[r2SCAN] V2InC (P63/mmc), +3% biaxial strain in the (0001) plane: N(E) within ~0.2 eV of E_F = 0.728 states/eV per atom, strain energy per atom = 16.83 meV/atom, mean biaxial stress (tension positive) = 5.699 GPa
[MACE-MPA-0 (machine-learned potential)] cubic CeRu4P12 (Im-3), pressurized to 4 GPa: average volume per atom = 15.2 Å³ per atom
[PBE] tetragonal MnFePd3Ni3 (P4mm): net magnetic moment μ = 1.19 Bohr magnetons per atom
[PBEsol] ε-tantalum mononitride (P-62m), (0001) in-plane biaxial strain of +3%: strain energy per atom = 40.95 meV/atom, mean biaxial stress (tension positive) = 18.95 GPa